Relaxed structures from a DFT study of these cases:
- a Si vacancy with added 4 H near the interface of SiO2 on the polar faces of 4H-SiC
- a Si vacancy near the interface of SiO2 on the polar faces of 4H-SiC

They can include metastable forms and reference structures, such as a clean host or a free molecule. Learned potentials proposed many of the starting structures, and made any amorphous part.

A periodic cell (C91H12O63Si119, charge +6), relaxed in r2SCAN:
285
Lattice="11.0972 0 0 -0.4268 11.089 0 -0.8096 0.6209 25.9901" pbc="T T T"
C 4.063 4.635 0.504
C 4.929 1.634 0.638
C 3.163 7.629 0.6
C 7.955 1.043 0.723
C 0.963 5.299 0.705
C 6.157 6.868 0.692
C 8.278 9.031 0.699
C 2.313 10.565 0.742
C 10.849 0.116 0.75
C 1.883 2.388 0.75
C 10.005 3.051 0.767
C 7.027 3.892 0.773
C 9.182 6.063 0.797
C 0.182 8.293 0.791
C 5.298 9.819 0.772
Si 3.622 2.903 1.224
Si 2.752 5.864 1.152
Si 6.586 2.18 1.339
Si 5.736 5.138 1.29
Si 7.846 7.333 1.347
Si 4.869 8.091 1.315
Si 1.893 8.827 1.324
Si 7.024 10.327 1.258
Si 4.026 11.047 1.349
Si 1.455 0.668 1.365
Si 0.595 3.579 1.37
Si 8.729 4.317 1.382
Si -0.229 6.601 1.428
Si 9.98 9.508 1.369
Si 9.627 1.368 1.484
C 2.745 5.852 3.117
C 6.59 2.158 3.234
C 3.616 2.907 3.16
C 5.726 5.12 3.197
C 7.874 7.325 3.234
C 4.873 8.079 3.21
C 1.901 8.814 3.224
C 7.03 10.318 3.187
C 4.03 11.044 3.237
C 1.464 0.677 3.255
C 9.597 1.396 3.326
C 0.613 3.619 3.256
C 8.732 4.363 3.261
C -0.226 6.579 3.284
C 9.998 9.53 3.256
Si 6.165 0.437 3.845
Si 3.179 1.189 3.839
Si 5.305 3.396 3.829
Si 2.336 4.136 3.803
Si 7.434 5.601 3.844
Si 4.443 6.35 3.808
Si 1.495 7.084 3.834
Si 6.586 8.58 3.819
Si 3.602 9.316 3.847
Si 0.206 1.906 3.905
Si 8.293 2.64 3.876
Si 10.44 4.852 3.878
Si 9.578 7.816 3.877
Si 0.617 10.037 3.864
Si 8.722 10.76 3.882
C 5.309 3.394 5.749
C 2.337 4.142 5.735
C 4.449 6.355 5.731
C 1.49 7.088 5.749
C 6.587 8.576 5.738
C 6.166 0.43 5.756
C 3.178 1.189 5.759
C 0.195 1.914 5.797
C 8.293 2.645 5.773
C 10.438 4.864 5.774
C 7.439 5.607 5.754
C 9.582 7.82 5.776
C 3.603 9.317 5.76
C 0.618 10.044 5.778
C 8.722 10.768 5.78
Si 5.725 5.124 6.344
Si 7.863 7.339 6.342
Si 4.88 8.079 6.345
Si 1.476 0.686 6.382
Si 9.575 1.41 6.368
Si 6.583 2.152 6.358
Si 3.606 2.91 6.365
Si 0.636 3.646 6.366
Si 8.725 4.372 6.357
Si 2.757 5.859 6.364
Si -0.217 6.591 6.354
Si 1.903 8.813 6.369
Si 10.007 9.546 6.379
Si 7.013 10.292 6.37
Si 4.029 11.043 6.362
C 1.47 0.695 8.301
C 9.571 1.409 8.27
C 6.58 2.148 8.274
C 3.607 2.913 8.295
C 0.641 3.653 8.275
C 8.729 4.372 8.269
C 5.724 5.132 8.264
C 2.756 5.865 8.299
C -0.212 6.6 8.26
C 7.864 7.345 8.254
C 4.884 8.083 8.275
C 1.903 8.818 8.292
C 10.006 9.553 8.298
C 7.013 10.297 8.297
C 4.025 11.047 8.288
Si 10.04 3.122 8.839
Si 6.991 3.878 8.829
Si 9.171 6.123 8.807
Si 7.869 0.936 8.895
Si 4.876 1.681 8.904
Si 1.904 2.425 8.908
Si 4.028 4.634 8.905
Si 1.052 5.371 8.906
Si 6.163 6.852 8.859
Si 3.185 7.59 8.896
Si 0.194 8.319 8.884
Si 8.293 9.061 8.875
Si 5.299 9.811 8.874
Si 2.319 10.549 8.889
Si -0.67 11.287 8.89
C 10.053 3.108 10.729
C 6.983 3.877 10.719
C 9.176 6.125 10.69
C 6.175 6.862 10.83
C 0.186 8.32 10.812
C 8.284 9.05 10.839
C 5.288 9.827 10.806
C 2.307 10.56 10.812
C -0.682 11.293 10.819
C 7.865 0.933 10.866
C 4.871 1.694 10.874
C 1.901 2.439 10.85
C 4.036 4.648 10.86
C 1.055 5.38 10.873
C 3.197 7.607 10.853
Si 8.741 4.358 11.096
Si 7.904 7.297 11.286
Si 1.452 0.711 11.399
Si 9.579 1.442 11.435
Si 6.592 2.19 11.423
Si 5.766 5.121 11.379
Si -0.256 6.598 11.409
Si 4.908 8.12 11.401
Si 1.884 8.837 11.392
Si 10.009 9.564 11.377
Si 6.984 10.282 11.394
Si 3.999 11.052 11.404
Si 3.588 2.937 11.484
Si 0.603 3.65 11.455
Si 2.773 5.888 11.467
C 8.762 4.331 12.838
O 8.069 7.082 13.148
C 1.435 0.713 13.293
C 5.847 5.17 13.318
C 1.853 8.847 13.311
C 9.954 9.564 13.277
C 6.604 2.226 13.447
C 0.568 3.668 13.449
C 2.831 5.954 13.443
C -0.31 6.583 13.385
C 6.89 10.209 13.353
C 3.985 11.064 13.384
C 9.545 1.457 13.499
C 3.571 2.972 13.506
C 5.033 8.248 13.467
Si 7.672 5.397 13.784
Si 6.114 0.496 13.863
Si 8.354 2.9 13.911
Si 10.21 4.819 13.883
Si 4.626 6.43 13.903
Si 1.414 7.133 13.945
Si 9.515 7.842 13.883
Si 3.526 9.331 13.89
Si 0.567 10.086 13.898
Si 8.671 10.778 13.933
Si 3.116 1.2 13.95
Si 0.205 1.919 14.009
Si 5.321 3.473 13.984
C 6.27 8.979 13.952
Si 2.256 4.249 14.08
C 8.72 4.5 15.184
O 6.732 8.6 15.197
H 1.249 7.283 15.392
O 2.977 0.885 15.599
O 5.494 3.681 15.626
O 0.582 10.233 15.567
O 8.62 10.406 15.581
O 5.7 11.249 15.645
O 0.44 1.717 15.716
O 1.999 4.506 15.704
O 5.017 6.29 15.678
H 6.018 10.318 15.724
Si 8.392 8.766 15.754
O 3.29 9.221 15.755
H 3.094 10.167 15.974
H 5.106 7.108 16.232
Si 1.507 0.555 16.251
H 8.679 4.581 16.269
Si 5.254 4.866 16.663
H 10.475 1.798 16.908
H 9.55 0.527 17.056
O 2.431 6.775 17.08
Si 2.369 5.128 17.152
Si 6.162 0.685 17.292
O 7.361 1.745 17.333
Si 3.009 8.247 17.264
O 8.573 8.438 17.285
O 9.829 1.339 17.544
O 3.888 4.665 17.452
O 4.58 8.132 17.647
O 4.783 1.377 17.68
O 1.652 0.447 17.841
O 6.334 5.258 17.764
O 6.074 10.318 17.901
O 2.102 9.169 18.16
Si 8.518 2.105 18.411
O 1.503 4.571 18.374
O 8.886 3.645 18.507
O 8.947 6.314 18.695
Si 5.563 8.963 18.692
Si 8.367 7.814 18.784
O 6.756 7.949 19.006
Si 1.444 10.412 19.034
Si 4.524 2.129 19.146
O 2.996 2.569 19.253
O 5.543 3.348 19.299
Si 5.951 4.907 19.376
Si 8.8 4.946 19.546
O -0.006 10.144 19.614
O 8.247 1.27 19.719
Si 1.89 3.663 19.705
H 4.911 5.784 19.897
O 9.066 8.648 19.93
O 4.689 9.411 19.928
O 5.034 1.015 20.172
O 0.547 2.892 20.177
O 7.325 4.988 20.199
O 2.468 10.708 20.244
O 9.914 4.778 20.659
Si 4.039 10.687 20.712
Si 10.047 9.635 20.759
O 2.47 4.578 20.908
Si 8.658 1.07 21.319
Si -0.454 3.488 21.344
O 9.171 10.852 21.343
O 9.525 2.385 21.666
O 1.038 6.585 21.738
O -0.261 8.878 21.914
O 7.294 0.923 22.155
Si 1.678 5.177 22.224
O 4.564 10.595 22.208
O 0.479 4.083 22.525
Si 0.196 7.559 22.728
Si 5.614 11.503 23.095
O 9.951 6.752 23.172
O 2.539 5.494 23.535
O 5.167 1.543 23.783
O 1.151 7.933 23.974
O 8.827 4.446 24.075
O 4.147 3.702 24.217
O 3.941 8.191 24.247
O 9.723 2.013 24.283
O 5.092 5.996 24.305
O 6.683 8.25 24.266
O 2.386 10.13 24.308
O 8.717 10.362 24.317
O 6.18 10.663 24.318
O -0.006 11.243 24.305
O 2.601 1.606 24.356
Si 9.566 5.864 24.463
Si 3.708 5.17 24.623
Si 4.061 2.208 24.742
Si 2.442 8.571 24.732
Si 5.323 7.521 24.809
Si 7.331 9.66 24.837
Si 1.492 11.329 24.885
Si 9.631 11.62 24.875
Si 8.778 3.113 25.032
O 7.414 2.144 25.319
O -0.107 5.704 25.276
O 8.534 6.758 25.35
H 0.993 3.022 25.644
H 6.252 4.502 25.668
H -0.651 8.866 25.685
H 4.451 10.451 25.67

A periodic cell (C91H12O63Si119, charge +6), relaxed in r2SCAN:
285
Lattice="11.0972 0 0 -0.4268 11.089 0 -0.8096 0.6209 25.9901" pbc="T T T"
C 4.061 4.63 0.503
C 4.925 1.63 0.636
C 3.166 7.623 0.606
C 10.848 0.107 0.746
C 7.956 1.036 0.717
C 1.883 2.381 0.749
C 0.963 5.291 0.702
C 6.159 6.86 0.692
C 8.279 9.022 0.698
C 2.312 10.558 0.742
C 10.007 3.042 0.763
C 7.026 3.883 0.77
C 9.184 6.053 0.793
C 0.183 8.285 0.791
C 5.299 9.812 0.773
Si 3.62 2.898 1.226
Si 2.753 5.859 1.156
Si 6.584 2.172 1.337
Si 5.735 5.13 1.29
Si 7.847 7.327 1.348
Si 4.871 8.085 1.319
Si 1.894 8.821 1.328
Si 7.024 10.32 1.257
Si 4.025 11.041 1.348
Si 1.454 0.66 1.364
Si 0.594 3.571 1.37
Si 8.729 4.307 1.379
Si -0.228 6.595 1.431
Si 9.98 9.5 1.368
Si 9.627 1.36 1.481
C 2.746 5.842 3.118
C 6.591 2.147 3.23
C 3.617 2.897 3.16
C 5.727 5.109 3.195
C 7.876 7.314 3.233
C 4.875 8.068 3.211
C 1.903 8.804 3.225
C 7.032 10.308 3.186
C 4.031 11.034 3.236
C 1.464 0.667 3.253
C 9.598 1.386 3.323
C 0.614 3.609 3.254
C 8.733 4.353 3.258
C -0.225 6.569 3.284
C 10 9.519 3.255
Si 6.166 0.427 3.845
Si 3.179 1.179 3.84
Si 5.306 3.385 3.829
Si 2.336 4.126 3.804
Si 7.435 5.59 3.844
Si 4.444 6.339 3.809
Si 1.497 7.074 3.837
Si 6.587 8.57 3.821
Si 3.603 9.306 3.849
Si 0.206 1.895 3.905
Si 8.294 2.629 3.875
Si 10.44 4.841 3.878
Si 9.579 7.806 3.878
Si 0.617 10.027 3.865
Si 8.723 10.75 3.882
C 5.311 3.381 5.748
C 2.339 4.129 5.734
C 4.451 6.342 5.731
C 1.491 7.075 5.748
C 6.589 8.563 5.737
C 6.168 0.417 5.755
C 3.179 1.176 5.759
C 0.196 1.901 5.796
C 8.295 2.631 5.771
C 10.439 4.85 5.773
C 7.44 5.594 5.752
C 9.584 7.807 5.775
C 3.605 9.304 5.76
C 0.619 10.031 5.777
C 8.723 10.755 5.779
Si 5.727 5.111 6.345
Si 7.864 7.325 6.342
Si 4.882 8.066 6.346
Si 1.477 0.673 6.383
Si 9.576 1.396 6.369
Si 6.585 2.139 6.359
Si 3.608 2.897 6.366
Si 0.638 3.632 6.366
Si 8.726 4.359 6.357
Si 2.759 5.845 6.365
Si -0.216 6.577 6.354
Si 1.905 8.799 6.369
Si 10.009 9.533 6.38
Si 7.015 10.279 6.37
Si 4.031 11.03 6.364
C 1.472 0.678 8.3
C 9.572 1.393 8.269
C 6.582 2.132 8.272
C 3.609 2.897 8.294
C 0.644 3.637 8.273
C 8.731 4.356 8.266
C 5.726 5.116 8.263
C 2.759 5.85 8.298
C -0.209 6.584 8.258
C 7.866 7.329 8.253
C 4.886 8.068 8.274
C 1.905 8.803 8.29
C 10.008 9.537 8.297
C 7.014 10.281 8.295
C 4.027 11.031 8.287
Si 10.043 3.106 8.838
Si 6.993 3.863 8.829
Si 9.173 6.106 8.805
Si 7.871 0.919 8.897
Si 4.878 1.666 8.906
Si 1.907 2.408 8.909
Si 4.03 4.617 8.907
Si 1.055 5.354 8.905
Si 6.164 6.836 8.859
Si 3.187 7.574 8.898
Si 0.197 8.303 8.882
Si 8.294 9.046 8.874
Si 5.301 9.795 8.876
Si 2.322 10.533 8.889
Si -0.668 11.271 8.891
C 10.057 3.091 10.725
C 6.986 3.86 10.715
C 9.178 6.107 10.688
C 1.903 2.419 10.849
C 6.176 6.845 10.829
C 0.19 8.301 10.808
C 8.285 9.032 10.837
C 5.291 9.809 10.807
C 2.312 10.541 10.809
C -0.68 11.274 10.818
C 7.867 0.915 10.865
C 4.874 1.677 10.873
C 4.039 4.628 10.861
C 1.06 5.36 10.868
C 3.2 7.59 10.854
Si 8.743 4.338 11.095
Si 7.904 7.279 11.279
Si 1.456 0.689 11.399
Si 9.582 1.426 11.436
Si 6.595 2.174 11.424
Si 5.769 5.102 11.379
Si -0.25 6.577 11.4
Si 4.911 8.103 11.407
Si 1.888 8.82 11.394
Si 10.012 9.543 11.37
Si 6.985 10.264 11.4
Si 4.002 11.035 11.408
Si 3.589 2.916 11.488
Si 0.606 3.63 11.455
Si 2.777 5.87 11.467
C 8.766 4.31 12.835
O 8.078 7.061 13.154
C 1.439 0.686 13.286
C 5.85 5.151 13.315
C 1.854 8.829 13.311
C 9.953 9.536 13.273
C 6.608 2.212 13.438
C 0.573 3.647 13.44
C 2.835 5.933 13.439
C -0.299 6.554 13.38
C 6.888 10.194 13.36
C 3.991 11.046 13.383
C 9.554 1.44 13.483
C 3.572 2.949 13.514
C 5.035 8.229 13.479
Si 7.675 5.367 13.787
Si 9.53 7.805 13.848
Si 6.118 0.487 13.869
Si 8.361 2.876 13.911
Si 10.215 4.789 13.881
Si 4.628 6.411 13.898
Si 1.422 7.113 13.943
Si 3.527 9.317 13.895
Si 0.566 10.067 13.905
Si 8.672 10.77 13.913
Si 3.115 1.171 13.961
Si 0.215 1.896 14.015
Si 5.325 3.454 13.982
C 6.263 8.967 13.964
Si 2.256 4.228 14.08
C 8.727 4.472 15.183
O 6.724 8.584 15.252
H 1.244 7.261 15.388
O 8.623 10.373 15.541
O 2.975 0.821 15.605
O 5.513 3.668 15.621
O 0.557 10.211 15.573
O 5.699 11.3 15.646
O 0.475 1.712 15.683
O 1.994 4.504 15.699
O 5.018 6.272 15.67
Si 8.376 8.77 15.687
O 3.273 9.24 15.746
H 5.956 10.357 15.754
H 3.066 10.197 15.943
H 5.113 7.094 16.212
Si 1.478 0.543 16.257
H 8.686 4.532 16.268
Si 5.258 4.849 16.658
Si 2.379 5.129 17.141
O 2.474 6.775 17.051
H 10.462 1.793 17.175
Si 3.01 8.261 17.243
Si 6.249 0.783 17.29
O 7.479 1.783 17.291
O 3.89 4.638 17.438
O 8.745 8.723 17.392
O 4.585 8.185 17.625
H 9.126 9.604 17.603
O 4.878 1.485 17.706
O 6.325 5.271 17.759
O 1.248 11.511 17.843
O 9.991 1.378 17.911
O 6.101 10.381 17.88
O 2.089 9.138 18.168
Si 8.646 2.099 18.417
O 1.51 4.609 18.376
O 8.796 3.712 18.512
O 8.965 6.396 18.647
Si 5.557 9.04 18.646
Si 8.365 7.846 18.908
O 6.77 8.006 18.888
Si 1.448 10.396 19.034
Si 4.545 2.194 19.176
O 3.002 2.606 19.255
O 5.526 3.433 19.416
Si 5.941 4.985 19.385
Si 8.784 4.992 19.512
O -0.006 10.086 19.609
Si 1.893 3.699 19.708
O 8.133 1.375 19.755
H 4.899 5.894 19.851
O 4.727 9.458 19.918
O 9.008 8.718 20.034
O 5.002 1.057 20.201
O 0.55 2.949 20.198
O 7.322 5.173 20.186
O 2.468 10.686 20.25
O 9.912 4.861 20.621
Si 4.041 10.714 20.715
Si 10.056 9.717 20.815
O 2.468 4.631 20.906
Si 8.63 1.162 21.304
Si -0.472 3.567 21.327
O 9.206 10.972 21.327
O 9.492 2.485 21.664
O 1.045 6.656 21.74
O -0.289 8.938 21.976
O 7.308 0.949 22.199
Si 1.673 5.233 22.215
O 4.575 10.604 22.208
O 0.451 4.167 22.517
Si 0.187 7.597 22.748
Si 5.619 11.512 23.104
O 9.95 6.767 23.176
O 2.536 5.529 23.533
O 5.164 1.543 23.799
O 1.135 7.948 24.003
O 8.83 4.444 24.075
O 4.113 3.7 24.206
O 3.939 8.181 24.249
O 9.728 2.006 24.277
O 5.093 5.986 24.307
O 6.684 8.241 24.265
O 2.398 10.129 24.313
O 8.713 10.352 24.313
O 6.172 10.654 24.325
O -0.006 11.224 24.305
O 2.59 1.601 24.357
Si 9.57 5.862 24.458
Si 3.698 5.173 24.617
Si 4.048 2.208 24.742
Si 2.445 8.57 24.741
Si 5.323 7.512 24.808
Si 7.327 9.654 24.835
Si 1.491 11.321 24.885
Si 9.629 11.611 24.868
Si 8.783 3.106 25.025
O 7.42 2.134 25.315
O -0.106 5.704 25.276
O 8.538 6.754 25.351
H 0.993 3.014 25.643
H 6.251 4.493 25.665
H -0.648 8.858 25.685
H 4.452 10.442 25.67

A periodic cell (C91H12O63Si119, charge +6), relaxed in r2SCAN:
285
Lattice="11.0972 0 0 -0.4268 11.089 0 -0.8096 0.6209 25.9901" pbc="T T T"
C 4.05 4.644 0.483
C 4.921 1.641 0.62
C 3.172 7.641 0.602
C 10.845 0.121 0.728
C 7.957 1.054 0.685
C 1.876 2.396 0.727
C 9.998 3.053 0.742
C 7.014 3.893 0.75
C 0.946 5.291 0.663
C 9.197 6.053 0.75
C 6.165 6.87 0.678
C 8.281 9.038 0.681
C 2.31 10.576 0.722
C 0.187 8.302 0.77
C 5.295 9.826 0.753
Si 3.611 2.915 1.212
Si 2.751 5.887 1.152
Si 7.012 10.339 1.243
Si 6.566 2.186 1.328
Si 5.721 5.147 1.28
Si 7.834 7.361 1.346
Si 4.869 8.105 1.316
Si 1.896 8.846 1.321
Si 4.016 11.059 1.337
Si 1.446 0.675 1.352
Si 0.576 3.578 1.364
Si 8.716 4.314 1.367
Si -0.233 6.636 1.432
Si 9.973 9.524 1.361
Si 9.62 1.375 1.472
C 3.606 2.907 3.14
C 2.732 5.852 3.1
C 1.455 0.68 3.234
C 6.584 2.155 3.211
C 0.602 3.619 3.236
C 8.722 4.365 3.237
C 5.716 5.118 3.177
C 7.873 7.322 3.215
C 4.869 8.079 3.197
C 1.894 8.817 3.209
C 9.994 9.531 3.239
C 7.026 10.319 3.165
C 4.023 11.044 3.218
C 9.589 1.397 3.306
C -0.233 6.579 3.264
Si 6.152 0.439 3.844
Si 3.167 1.192 3.835
Si 5.29 3.397 3.825
Si 2.324 4.137 3.801
Si 7.421 5.601 3.843
Si 4.432 6.352 3.808
Si 1.489 7.092 3.839
Si 6.574 8.586 3.821
Si 3.592 9.322 3.849
Si 0.194 1.906 3.902
Si 8.282 2.642 3.873
Si 10.427 4.852 3.876
Si 9.567 7.826 3.882
Si 0.607 10.044 3.865
Si 8.712 10.764 3.88
C 6.153 0.425 5.738
C 3.162 1.186 5.739
C 5.295 3.389 5.728
C 2.321 4.136 5.716
C 7.426 5.603 5.736
C 4.433 6.35 5.711
C 1.474 7.084 5.733
C 6.575 8.572 5.72
C 3.589 9.313 5.743
C 0.18 1.91 5.779
C 8.28 2.641 5.755
C 10.424 4.86 5.756
C 9.569 7.817 5.761
C 0.603 10.042 5.762
C 8.709 10.764 5.762
Si 5.711 5.118 6.345
Si 7.85 7.333 6.347
Si 4.866 8.071 6.347
Si 1.461 0.681 6.386
Si 9.562 1.405 6.371
Si 6.57 2.146 6.36
Si 3.591 2.903 6.366
Si 0.621 3.638 6.369
Si 8.713 4.367 6.362
Si 2.742 5.85 6.365
Si -0.231 6.585 6.361
Si 1.888 8.809 6.371
Si 9.995 9.543 6.385
Si 7.002 10.287 6.372
Si 4.014 11.04 6.362
C 5.705 5.125 8.242
C -0.232 6.591 8.248
C 7.847 7.337 8.237
C 1.448 0.686 8.285
C 9.552 1.399 8.253
C 6.56 2.14 8.252
C 3.587 2.904 8.274
C 0.62 3.64 8.26
C 8.713 4.364 8.252
C 2.735 5.853 8.274
C 4.864 8.072 8.252
C 1.88 8.81 8.27
C 9.986 9.545 8.284
C 6.994 10.289 8.275
C 4.001 11.042 8.261
Si 10.019 3.107 8.847
Si 6.973 3.87 8.825
Si 9.149 6.114 8.814
Si 7.85 0.929 8.896
Si 4.856 1.674 8.906
Si 1.886 2.414 8.912
Si 4.01 4.623 8.904
Si 1.032 5.356 8.906
Si 6.147 6.844 8.862
Si 3.159 7.578 8.888
Si 0.174 8.31 8.888
Si 8.272 9.051 8.88
Si 5.274 9.805 8.861
Si 2.298 10.539 8.886
Si -0.692 11.277 8.897
C 10.026 3.083 10.726
C 6.962 3.868 10.691
C 9.149 6.114 10.688
C 7.838 0.922 10.837
C 4.848 1.684 10.848
C 1.879 2.422 10.836
C 4.017 4.634 10.834
C 1.03 5.355 10.841
C 6.154 6.857 10.807
C 3.161 7.589 10.812
C 0.16 8.306 10.801
C 8.256 9.042 10.824
C 5.251 9.819 10.757
C 2.282 10.545 10.79
C -0.708 11.276 10.81
Si 8.713 4.341 11.102
Si 7.88 7.291 11.314
Si 1.428 0.692 11.399
Si 6.569 2.184 11.424
Si 5.749 5.113 11.374
Si -0.271 6.573 11.404
Si 4.865 8.115 11.372
Si 1.862 8.822 11.388
Si 9.978 9.549 11.385
Si 6.937 10.279 11.371
Si 3.974 11.042 11.4
Si 9.544 1.41 11.462
Si 3.569 2.925 11.487
Si 0.578 3.627 11.459
Si 2.746 5.87 11.454
C 8.735 4.31 12.836
O 8.067 7.091 13.185
C 1.407 0.686 13.276
C 5.829 5.167 13.274
C -0.306 6.539 13.35
C 4.977 8.229 13.33
C 1.829 8.823 13.303
C 9.919 9.529 13.274
C 6.825 10.153 13.284
C 3.952 11.052 13.341
C 6.583 2.214 13.378
C 0.54 3.63 13.431
C 2.799 5.924 13.381
C 9.498 1.386 13.531
C 3.552 2.956 13.491
Si 7.645 5.379 13.797
Si 3.092 1.179 13.946
Si 8.323 2.867 13.914
Si 10.189 4.782 13.875
Si 4.584 6.399 13.941
Si 1.41 7.092 13.924
Si 9.569 7.801 13.895
C 6.098 9.039 13.856
Si 3.495 9.334 13.894
Si 0.536 10.07 13.9
Si 6.043 0.524 13.957
Si 0.173 1.877 14.024
Si 5.314 3.469 13.978
Si 8.585 10.669 13.996
Si 2.232 4.233 14.064
H 6.281 8.857 14.914
C 8.697 4.463 15.176
H 1.249 7.234 15.374
O 5.986 0.448 15.559
O 2.959 0.843 15.581
O 5.514 3.71 15.598
O 4.814 6.282 15.565
O 8.462 10.114 15.57
O 0.53 10.215 15.568
O 0.462 1.709 15.681
O 1.98 4.532 15.677
O 3.364 9.211 15.719
Si 8.699 8.546 15.97
H 3.267 10.162 15.979
Si 1.482 0.547 16.246
O 7.39 7.635 16.181
H 8.655 4.521 16.261
Si 5.191 5.001 16.522
H 7.108 6.988 16.853
Si 6.243 0.777 17.121
Si 2.4 5.151 17.121
O 2.474 6.794 17.075
H 10.471 1.821 17.207
O 7.465 1.809 17.256
Si 3.135 8.231 17.256
O 3.901 4.645 17.41
O 6.298 5.421 17.63
O 9.297 8.716 17.595
O 4.888 1.404 17.745
O 6.182 10.409 17.746
O 4.649 8.205 17.757
H 9.865 9.482 17.822
O 1.239 11.512 17.834
O 9.985 1.392 17.923
O 2.153 9.157 18.094
O 1.516 4.622 18.35
Si 8.608 2.098 18.379
O 8.783 3.714 18.496
O 9.027 6.397 18.65
Si 5.701 9.131 18.597
O 6.985 8.173 18.879
Si 8.556 7.888 18.979
Si 1.529 10.383 18.99
Si 4.591 2.226 19.13
O 3.036 2.635 19.233
Si 5.926 5.055 19.242
O 5.565 3.489 19.27
Si 8.764 4.996 19.483
O 0.075 10.036 19.601
Si 1.918 3.713 19.665
H 4.879 5.936 19.749
O 8.131 1.392 19.75
O 4.956 9.616 19.915
O 7.286 5.237 20.095
O 0.572 2.973 20.179
O 9.18 8.573 20.245
O 2.566 10.681 20.188
O 5.008 1.203 20.298
O 9.857 4.845 20.634
Si 4.135 10.792 20.672
O 2.471 4.654 20.881
Si -0.937 9.724 20.852
Si 8.664 1.156 21.266
Si -0.468 3.569 21.292
O 9.256 10.972 21.286
O 9.537 2.458 21.675
O 1.06 6.691 21.733
O -0.146 9.055 22.072
O 7.368 0.933 22.215
Si 1.671 5.247 22.172
O 4.579 10.639 22.206
O 0.439 4.2 22.494
Si 0.231 7.639 22.746
Si 5.642 11.524 23.073
O 9.965 6.827 23.161
O 2.529 5.528 23.511
O 5.21 1.559 23.811
O 1.159 7.907 24.045
O 8.82 4.472 24.061
O 4.132 3.713 24.205
O 3.956 8.208 24.249
O 2.608 1.61 24.338
O 9.728 2.027 24.276
O 5.093 6 24.298
O 6.709 8.236 24.267
O 2.389 10.132 24.301
O 8.723 10.361 24.305
O 6.169 10.657 24.317
O -0.004 11.254 24.292
Si 9.57 5.887 24.399
Si 3.692 5.186 24.581
Si 4.067 2.215 24.713
Si 2.458 8.579 24.733
Si 5.332 7.524 24.788
Si 7.33 9.67 24.81
Si 9.63 11.626 24.844
Si 1.496 11.336 24.858
Si 8.779 3.126 25
O 7.416 2.148 25.303
O -0.127 5.745 25.27
O 8.563 6.775 25.343
H 0.984 3.031 25.621
H 6.236 4.497 25.645
H 4.451 10.453 25.65
H -0.646 8.872 25.665
